Computed values

Compound & Symmetry & Case & Functional & Remark & Result \\
\hline
substitutional H on an O site in amorphous indium zinc oxide (In/Zn = 1/3) & - & mean over sites & r²SCAN + transition-state theory & a learned potential made the glass; not checked against measurements; in r2SCAN it would probably ionise first at some sites & base-10 logarithm of the transition-state-theory rate (per second) for metal-bound H to hydroxyl conversion over the lowest barrier, q = +1, 100 °C -1.2; base-10 logarithm of the transition-state-theory rate (per second) for metal-bound H to hydroxyl conversion over the lowest barrier, q = +1, 250 °C 2.9; base-10 logarithm of the transition-state-theory rate (per second) for metal-bound H to hydroxyl conversion over the lowest barrier, q = +1, 400 °C 5.2 \\
zinc-blende GaAs & F-43m & Be on Ga's site, charge -1, no free-carrier scattering, 1e20 defects/cm³ & PBEsol (partly with r²SCAN force constants) + T-matrix and Boltzmann transport & the same calculation in r2SCAN missed its lab check on dopants that give free carriers & avg. phonon-defect scattering rate (ΔM only, f = 0.5 THz) 0.010 ns⁻¹; avg. phonon-defect scattering rate (ΔM only, f = 1 THz) 0.18 ns⁻¹; avg. phonon-defect scattering rate (ΔM only, f = 1.5 THz) 1.2 ns⁻¹; avg. phonon-defect scattering rate (ΔM only, f = 2 THz) 6.7 ns⁻¹; avg. phonon-defect scattering rate (ΔM only, f = 3 THz) 38 ns⁻¹; avg. phonon-defect scattering rate (ΔM only, f = 4 THz) 9.2 ns⁻¹ \\
β-Si3N4(0001) slab carrying 6.0 OH and 6.0 NH surface groups per nm² & - & MoO2Cl2 adsorbed on a full inhibitor layer of bis(dimethylamino)dimethylsilane (bound by SiMe2(NMe2)2 + H* → SiC4H12N* + C2H7N; 2.0 per nm²), less one molecule per cell,, 1.50 nm² cell, gas at 10 Pa & transition-state theory on rev-vdW-DF2//r²SCAN+rVV10 & not checked against measurements; the slab has a lower form; with estimated vibrations & log10 θ_eq of the intact molecule at 400 °C, neglecting reactions -7.3 \\
Zn-substituted SrTiO3 perovskite (1 Zn replacing Ti, 1 O vacancy, 8-f.u. cell) & - & lowest arrangement found, stress-free, space group P1, pseudocubic axes a ≤ b ≤ c & r²SCAN+rVV10 & not checked against measurements; the cell is polar, so this may be a frozen ferroelectric's response; its symmetry isn't settled; omits the quantum motion that keeps real SrTiO3 non-polar; includes local shifts around the defects & P_ionic from formal oxidation states 4.8 μC/cm² \\
gaseous BiMe2(SH) & - & - & PBE0-D3(BJ) & - & Bi-L bond length (L bound through C) 2.245 Å; Bi-L bond length (L bound through S) 2.528 Å; central Bi atomic charge from intrinsic atomic orbitals 0.75 e; central-atom Bi charge from Bader charge analysis 1.02 e \\
hydrogen-passivated Si0.5Ge0.5(100)-2×1 surface (one H on each dimer atom) & - & surface Ge atom (bonded to 2 H and 2 Ge; 0.1 Å above the adsorbate-free surface's top heavy atom) beside reacted SF6 (split into F4S (with no bond to the surface) and 2 × F (on Si)), coverage 0.82 per nm² & r²SCAN on r²SCAN+rVV10 geometries & one random arrangement of the alloy; other products may be lower & Bader charge on Ge in the ground state 0.60 e; Bader charge of Ge with the core hole (hole charge included) 0.40 e \\
bare cobalt(0001) & - & reaction [C4H9S]* + Ru(tmm)(CO)3 → [C4H9S]Ru(tmm)(CO)2* + CO (Ru(tmm)(CO)3 = tricarbonyl(trimethylenemethane)ruthenium) at a full inhibitor layer of butanethiol (bound by BuSH → C4H9S* + ½ H2; 6.1 per nm²), 1.47 nm² cell, gas at 10 Pa & transition-state theory on rev-vdW-DF2//r²SCAN+rVV10 & not checked against measurements; from a constrained structure, not a true saddle; with estimated vibrations & log10 k_fwd (k_fwd in s⁻¹, adsorbed reactant) at 250 °C -61.6 \\
porous organosilicate glass (SiCOH) with two methyl groups to three Si (modelled as Si27C18O45H54) & - & one CO2 molecule & transition-state theory on PBE0-D3(BJ) on r²SCAN+rVV10 geometries & not checked against measurements; the glass is a bond-switching model; may hold only below about 10^5 Pa; uncertain by an order of magnitude or more; a real film may be far more permeable; in some cells the gas only turns or shifts at the saddle, or the top is approximate, as no saddle converged, or a lower path may be missing, or one of the path's saddles is unconfirmed, so the barrier may be too low & log10 of the permeability coefficient in mol/(m·s·Pa) at infinite dilution and 25 °C, median over 5 simulation cells -11.2 \\
an isolated pair of neutral O and In atoms & - & lowest electronic state found, relative to the separate atoms & scalar-relativistic CCSD(T) & not checked against measurements & pair interaction energy at an interatomic distance of 0.2 Å 7387.1 eV; pair interaction energy at an interatomic distance of 0.25 Å 4567.1 eV; pair interaction energy at an interatomic distance of 0.3 Å 2987.1 eV; pair interaction energy at an interatomic distance of 0.35 Å 2061.6 eV; pair interaction energy at an interatomic distance of 0.4 Å 1483.9 eV; pair interaction energy at an interatomic distance of 0.45 Å 1088.3 eV \\
amorphous multicomponent oxide with In, Ga and Zn cations in a mole ratio of 1:3:2 & - & O atom (bonded to 1 Ga and 2 Zn; 2.84 Å from the defect) at interstitial H (charge +1; as a hydroxyl; nearest metals Zn at 2.4 Å, Zn at 2.5 Å, In at 2.6 Å, Ga at 2.6 Å and In at 2.7 Å) & r²SCAN & not checked against measurements; a learned potential made the glass; without the cell's charged background, about 0.2 eV higher per unit of positive charge; with the core hole its sign may differ & initial-state chemical shift of the O 1s binding energy from its mean in the defect-free film -0.65 eV; initial-state contribution to the O 1s binding energy shift, referenced to the same atom with no defect present 0.06 eV \\
bare tungsten(110) & - & reaction Mo(NtBu)2(NMe2)2 → Mo(NtBu)2(NMe2)* + NMe2* (Mo(NtBu)2(NMe2)2 = bis(tert-butylimido)bis(dimethylamido)molybdenum) at a full inhibitor layer of butanethiol (bound by BuSH → C4H9* + S* + ½ H2; 2.7 per nm²), 1.48 nm² cell & rev-vdW-DF2//r²SCAN+rVV10 & not checked against measurements; the inhibitors move aside, over an unknown barrier & reaction energy before product desorption, relative to the separated reactants 0.24 eV \\
4H-SiC & P63mc & Be on C's site, 4H polytype, quasi-cubic (k) C site, charge +4, Be relaxed off the site, like an interstitial beside a vacancy & HSE & from a small supercell, whose images affect the defect strongly & beryllium–carbon separation (3 closest C atoms neighbouring Be or its initial position) 1.81 Å; k_stretch(Be–C) for the 3 nearest C neighbouring Be or its starting site 5.2 eV/Å²; beryllium–silicon separation (3 closest Si atoms neighbouring Be or its initial position) 2.30 Å; k_stretch(Be–Si) for the 3 nearest Si neighbouring Be or its starting site 5.1 eV/Å²; Be–Si distance (4th to 5th nearest Si among the neighbors of Be and of its initial site) 2.32 Å; k_stretch(Be–Si) for the 4th–5th closest Si to Be among those adjacent to it or to its initial site 4.0 eV/Å² \\
a 3-layer stack of BN in Ab Ca Ab stacking & - & sites lettered from the bottom, anions in capitals, in an applied vertical field D/ε0, positive upward, atoms held fixed, steps are vacuum above minus below, without the applied field's own drop & rev-vdW-DF2 & not checked against measurements & potential step at an applied field of -2 V/nm -1257.1 mV; potential step at an applied field of -1 V/nm -628.7 mV; potential step at an applied field of -0.4 V/nm -251.5 mV; potential step at an applied field of 0 V/nm 0.0 mV; potential step at an applied field of 0.4 V/nm 251.5 mV; potential step at an applied field of 1 V/nm 628.4 mV \\
cleavage of the Ti–O bond by aqueous Cl⁻ in the Ti(OH)3-OTi(OH)3 cluster model of TiO2 & - & 3 further explicit waters, etchant at 1 mol/L, an alternative to the lowest path found, a path on which the metal first binds the new group & LC-ωPBE-D3(BJ)/SMD//B3LYP-D4 & this method missed its lab check; the metal has fewer neighbors than in many solids, so may react far more easily than its film; the metal may hold too few waters; ωB97M-V's barriers on metals are below measured ones; forms with a further bridge, which can be much lower, were left out & overall free-energy barrier ΔG‡ (25 °C, largest climb from the reactants or any earlier minimum) 60.2 kJ/mol \\
a-GaZnO (Ga:Zn = 1:2) & - & Zn atom (neighbours O at 1.90, 1.91, 2.04 and 2.06 Å; nearest metal Zn at 2.65 Å; 3.97 Å from the defect) at an O vacancy holding one H (charge 0; as H on metal; the missing O was bonded to 2 Ga and 2 Zn; nearest metals Ga at 1.8 Å, Zn at 2.6 Å, Zn at 2.8 Å, Zn at 3.3 Å and Ga at 3.4 Å) & HSE06 on r²SCAN geometries & not checked against measurements; a learned potential made the glass; the isotropic part lacks core polarization; this form is never the stable one in HSE06 & ⁶⁷Zn isotropic hf coupling 6.0 MHz; principal ⁶⁷Zn hyperfine coupling constant of smallest magnitude 5.4 MHz; intermediate-magnitude principal component of the zinc-67 hyperfine interaction 5.5 MHz; ⁶⁷Zn hyperfine coupling A_zz (largest-magnitude principal value) 7.1 MHz \\
Nb2AlC MAX phase & P63/mmc & (10-10) top surface, current along [-12-10], single crystal with fully diffuse surfaces & r²SCAN + a Boltzmann size-effect model & not checked against measurements; its bulk resistivity comes from a calculation that missed its lab check & thin-film resistivity at 295 K and 5 nm thickness 20.3 uOhm cm; thin-film resistivity at 295 K and 10 nm thickness 16.5 uOhm cm; thin-film resistivity at 295 K and 20 nm thickness 14.2 uOhm cm \\
clean Si(100)-p(2×2) with buckled dimers & - & surface Si atom (bonded to 3 Si, and to Ga of the adsorbate; 0.2 Å below the adsorbate-free surface's top heavy atom) beside intact adsorbed GaEt3, coverage 0.85 per nm² & r²SCAN on r²SCAN+rVV10 geometries & at best metastable, as a reacted form is lower & Bader charge on Si in the ground state 0.23 e; Bader charge of Si with the core hole (hole charge included) -1.20 e \\
an antiparallel bilayer of HfSe2 sliding from AbC AcB to AbC BaC stacking & - & at +4% biaxial strain, sites lettered from the bottom, anions in capitals & DFT-LDA & not checked against measurements & lattice constant set equal to that of the correspondingly strained monolayer 3.821 Å; change in the electrostatic potential discontinuity, top-side minus bottom-side vacuum -126.7 mV; switchable 2D polarization (half the absolute change in out-of-plane dipole moment per unit area) 0.561 pC/m; activation energy for interlayer sliding 12.89 meV per unit cell; area-normalized sliding barrier 1.019 meV/Å^2; interlayer shear strength 235 MPa \\
perovskite CaTiO3 with 2 Zr for Ti in 8 formula units & - & one quasi-random cell, stress-free, space group P1, pseudocubic axes a ≤ b ≤ c & GGA-PBEsol & not checked against measurements; functionals give different space groups & a-axis length 3.849 Å; b 3.858 Å; unit-cell edge length c 3.865 Å; formula-unit volume 57.37 Å3; avg. ∠M–X–M (X = anion linking MX₆ octahedra) 150.9 degrees; maximum absolute deviation of the lattice angles α, β, γ from 90° 1.4 degrees \\
CH2NH on Cu(111) & - & - & optB88-vdW//rev-vdW-DF2 & the same calculation in rev-vdW-DF2 missed its lab check & surface binding energy of the adsorbate, E_b (negative if bound) -0.76 eV; ΔE_form with CH4, NH3 and H2 gases as the energy reference 1.58 eV \\
CH2C(CH2)NCH(ads) on CoSi2(111) with Si termination & - & - & rev-vdW-DF2 & - & net QTAIM charge on the adsorbate -1.80 e; work function change upon adsorption at one adsorbate per 1.12 nm² -0.70 eV; maximum harmonic vibrational wavenumber of the adsorbate 3153 1/cm \\
clean monoclinic ZrO2(-111) surface & - & reaction Zr* + TiCl4(g) → [1 Ti in Zr's place]* + ZrCl4(g) at a top Zr atom (originally bonded to 6 O), 1.33 nm² cell & rev-vdW-DF2//r²SCAN+rVV10 & not checked against measurements & ΔE_conv 0.68 eV \\
amorphous-phase InGaZnO4 & - & mean spectrum of 8 random O atoms, defect-free, quenched sample 1, 1 eV broadening, energy scale calibrated to ZnO's measured peak & r²SCAN with a full core hole & not checked against measurements; a learned potential made the glass & cross-section at the top of the only O K-edge NEXAFS peak 0.94 Mb \\
a-SiO2 with a low mass density & - & one HCl molecule, at one cell's lowest site, centred 3.27 Å from the nearest atom of the undisturbed glass, closest contact H to O 2.00 Å, at rest & r²SCAN+rVV10 & the glass is a bond-switching model & net charge of the molecule from Bader analysis -0.01 e; molecular bond length 1.291 Å; max. atomic displ. (host atoms) 0.04 Å; energy cost of deforming the glass 0.02 eV \\